hybrid DFT (HSE06) gives Ga on Si's site in 4H-SiC (space group P63mc) (on the 2b site with 4 C neighbours at a mean 1.89 Å) a r_min(Ga–C), charge state q = 0 of 1.98 Å, a Ga off-site displacement, q = 0 of 0.02 Å, a r_min(Ga–C), charge state q = -1 of 2.00 Å and a Ga off-site displacement, q = -1 of 0.01 Å.